Computed values

## FeZrTaO6 (P42nm)
r²SCAN+U results
mean spins with what they induce (Fe): 5 μB

## rhombohedral Al$_2$Pt$_7$CaSr$_2$ (R-3m, no. 166)
r²SCAN results
states at the Fermi level per eV per atom of its element (Sr 4d): 0.30
states at the Fermi level per eV per atom of its element (Ca 3d): 0.16
states at the Fermi level per eV per atom of its element (Pt 5d): 0.26
states at the Fermi level per eV per atom of its element (Al 3p): 0.37

## tetragonal CuPdNb$_2$ (P4/mmm, no. 123)
r²SCAN results
quadrupole coupling size (Pd): 69.0 MHz
highest NQR line (Pd): 20.7 MHz
field gradient Vzz (Cu): -0.64 ×10²¹ V/m²
field gradient's asymmetry (Cu): 0.00
quadrupole coupling size (Cu): 3.43 MHz
highest NQR line (Cu): 1.72 MHz

## triclinic C$_{18}$H$_9$F$_4$NO$_2$ (P-1, no. 2)
r²SCAN+rVV10 shifted to the HSE06 gap results
refractive index at 589 nm (at 42° from b): 1.60
refractive index at 589 nm (at 13° from a): 1.96
refractive index at 589 nm (at 49° from c): 2.19

## monoclinic C$_7$H$_8$KNO$_3$ (P2$_1$/c, no. 14)
r²SCAN results
r2SCAN gap without the coupling: 3.44 eV

## hexagonal Co$_3$GeSi$_2$ (P6/mmm, no. 191)
r²SCAN results
reflectance (450 nm): 33 %
reflectance (550 nm): 56 %
reflectance (633 nm): 63 %
reflectance (650 nm): 63 %

## monoclinic UCe$_2$Rb$_3$Se$_6$ (C2/m, no. 12)
r²SCAN+rVV10 results
net magnetic moment: 0.42 μB per atom

## Ni2PtSn (P4/mmm)
r²SCAN results
states at the Fermi level per eV per atom of its element (Ni 3d): 0.52
states at the Fermi level per eV per atom of its element (Pt 5d): 0.28
states at the Fermi level per eV per atom of its element (Sn 5s): 0.001
states at the Fermi level per eV per atom of its element (Sn 5p): 0.088

## Y3C2 (R-3c)
r²SCAN results
states at the Fermi level per eV per atom of its element (Y 4d): 0.45
states at the Fermi level per eV per atom of its element (C 2p): 0.21

## orthorhombic VTa$_2$ (Cmcm, no. 63)
r²SCAN results
field gradient Vzz (V): -1.95 ×10²¹ V/m²
field gradient's asymmetry (V): 0.25
quadrupole coupling size (V): 2.45 MHz
highest NQR line (V): 0.522 MHz

## rhombohedral GaBaF$_6$ (R-3m, no. 166)
r²SCAN results
volume: 14.1 Å³ per atom

## tetragonal Sn$_2$AlNi$_7$As$_2$ (I4/mmm, no. 139)
r²SCAN results
mean Bader charge (Ni): -0.37 e
mean Bader charge (Al): 2.04 e
mean Bader charge (Sn): 0.41 e
mean Bader charge (As): -0.12 e

## orthorhombic AlGaBa$_3$Si$_2$ (Imm2, no. 44)
r²SCAN results
shear modulus: 23.9 GPa
Young's modulus: 59.2 GPa
Poisson ratio: 0.24
density: 4.31 g/cm³
hydrostatic bulk modulus: 37.5 GPa
universal anisotropy index: 0.68

## triclinic C$_{18}$H$_{18}$N$_2$O$_8$ (P-1, no. 2)
r²SCAN+rVV10 shifted to the HSE06 gap results
onset of direct absorption at 1 per μm: 4.35 eV
computed onset above band gap: 0.28 eV
onset of direct absorption at 10 per μm: 4.70 eV
direct absorption at 589 nm: 0.00 per μm
efficiency of an ideal solar cell 0.5 μm thick by direct absorption: 0.0 %

## Sc3Pd2PtIn3 (P-62m)
r²SCAN results
width of hyperbolic range: 0.00 eV
mean interband ε2 from 800 to 2500 nm: 27

## tetragonal Pd$_2$PrAs$_2$ (I4/mmm, no. 139)
r²SCAN results
mean Bader basin volume (Pr): 20.7 Å³
mean Bader basin volume (Pd): 18.2 Å³
mean Bader basin volume (As): 19.6 Å³